Calculated properties

We ran optB88-vdW//rev-vdW-DF2 on SiHCl₃* → SiHCl₂* + Cl* over Si-terminated CoSi₂(111) in the presence of 3.4 acetylacetonate (acac) per nm² (1.49 nm² cell, acac: acetylacetonate) (remark: the same calculation in rev-vdW-DF2 missed its lab check on clean surfaces' barriers; the layer rearranges into a lower form than its reference; the layer has a lower arrangement that the search missed; the barrier may be too high, as the path starts above the reactants' lowest state; counts from the reactant's rearranged layer; the top may be too high, as its layer is in a higher form than the reactant's; the barrier may be too low, as DFT didn't follow the whole path) and found that its activation barrier from the adsorbed reactant is 1.80 eV.

When a free-standing (0001) slab, 3.03 nm thick, of tantalum mononitride (P6̄m2) (21 atomic layers, symmetric Ta termination) is calculated with PBEsol on rescaled r²SCAN geometries (remark: not checked against measurements), the excess energy over the bulk crystal (0 K, surplus atoms referred to Ta metal) is 0.150 eV/atom and the excess energy per nominal surface area (0 K, surplus atoms referred to Ta metal) is 3.41 J/m².

We ran HSE06 on r²SCAN geometries on an In atom (bonded to 5 O; to 6 O without the defect; 2.35 Å from the defect) at an O vacancy holding one H (charge -1; as H on metal; the missing O was bonded to 3 In and 1 Ga; nearest metals Ga at 2.0 Å, In at 2.3 Å, In at 2.3 Å, In at 2.4 Å and Ga at 2.8 Å) in amorphous In-Ga-Zn-O (In:Ga:Zn = 2:3:1) (remark: such values missed their lab check, which had only other elements; a learned potential made the glass; it may ionize in a larger cell; metals trap two of the electrons, and in HSE06 such forms are almost never as stable as charge +1; includes a lasting rearrangement of the glass) and found that its quadrupole coupling C_Q of ¹¹⁵In is -339 MHz.

We ran ωB97M-V/C-PCM//B3LYP-D4 on the aqueous cleavage of the Hf-O bond of Hf(OSiH3)2(OH)-OSiH3 (a cluster model of a silicate of Hf) by acid hydrolysis with H3O⁺ (3 further explicit waters, etchant at 1 mol/L, hydrolysis) (remark: this method missed its lab check; includes the metal's uptake of water; the metal may hold too few waters; forms with a further bridge, which can be much lower, were left out) and found that its Gibbs energy of the reactant complex relative to the separated reactants (25 °C) is -77.6 kJ/mol, its Gibbs energy of the transition state relative to the separated reactants (Hf-O breaks, 25 °C) is -28.5 kJ/mol and its Gibbs energy of the product complex relative to the separated reactants (25 °C) is -38.8 kJ/mol.

We ran r²SCAN+rVV10//rev-vdW-DF2 on the reaction Ru(acac)2(CO)2* → Ru(CH3C(O)CHC(CH2)O)(acac)(CO)2* + H* on Ru(0001) precovered with 5.0 O per nm² (1.59 nm² cell, acac: acetylacetonate) (remark: the same calculation in rev-vdW-DF2 missed its lab check on clean surfaces' barriers) and found that its activation barrier from the adsorbed reactant is 0.05 eV and its energy of the transition state less that on the clean surface, both relative to the gas is 0.40 eV.

When gaseous Ir(allyl)(CO) (name: (allyl)(carbonyl)iridium) is calculated with binary-encounter-Bethe (BEB) theory on G0W0 levels//ωB97X-D3(BJ) (remark: not checked against measurements), the electron-impact ionization rate coefficient (Maxwellian electrons, kT = 2 eV) is 1.4e-15 m³/s, the electron-impact ionization rate coefficient (Maxwellian electrons, kT = 3 eV) is 7.6e-15 m³/s, the electron-impact ionization rate coefficient (Maxwellian electrons, kT = 5 eV) is 3.7e-14 m³/s and the electron-impact ionization rate coefficient (Maxwellian electrons, kT = 10 eV) is 1.6e-13 m³/s.

We ran r²SCAN+rVV10 on an F atom (bonded to W; one of 2 alike) of intact adsorbed WF6 on clean m-HfO₂(001) (adsorption density 0.95 nm⁻²) (remark: the surface is metastable, as it has a lower form; at best metastable, as a reacted form is lower; a bond of the surface opens) and found that its bond length F-W is 1.82 Å and its height above the adsorbate-free surface's top heavy atom is 2.9 Å.

When a Zn atom (bonded to 5 O; to 4 O without the defect; 3.49 Å from the defect) at an O vacancy (charge 0; the missing O was bonded to 3 In; nearest metals In at 1.3 Å, In at 1.7 Å, In at 3.4 Å, Zn at 3.5 Å and In at 3.5 Å) in a-In-Zn-O (cation ratio In:Zn = 2:1) is calculated with r²SCAN (remark: not checked against measurements; a learned potential made the glass; the structure isn't a minimum in HSE06; it may ionize in a larger cell; includes a lasting rearrangement of the glass; with the core hole its sign may differ), the initial-state Zn 1s binding-energy shift (relative to its element's mean in the defect-free film) is 0.10 eV and the initial-state Zn 1s binding-energy shift (relative to the same atom without the defect) is -0.53 eV.